DFT results

crystal; space group; case; functional; remark; calculated band gap [eV]; measured
AlGa4P2As3; Cm; -; HSE06; -; 2.00; -
Cu4Al3(11-20) slab; R3m; 6.8 Å film; PBEsol; -; 0.00; bulk Cu4Al3 (monoclinic): band gap = 0 eV (metallic, no gap)
Pt3S2Te3Se; -; 2D slab; HSE06; -; 0.95; -
Rb2MgZn2Se4; C2/m; -; HSE06; -; 2.91; -
HfPdIn; P-62m; (10-10) surface, 6.6 Å film; r²SCAN+SOC; -; 0.00; -
GaGe2Sb; I-42d; -; HSE06; doubtful; 0.30; -
TaV2Rh3Ni6; C2/m; -; r²SCAN+rVV10; -; 0.00; -
Ni6Cu4AlGa; C2/m; -; PBEsol; -; 0.00; -
Sr2AgSbO6; I4/m; -; LAK; -; 0.92; -
WMoCr(100) slab; P4/nmm; 7.6 Å film; HSE12s+SOC; -; 0.00; -
ordered ZnS0.5Se0.5; Pmn21; -; evGW@r²SCAN; -; 3.35; -
Ca5Ag4Zn(101) slab; P4/mmm; 3.6 Å film; HSE06; -; 0.00; -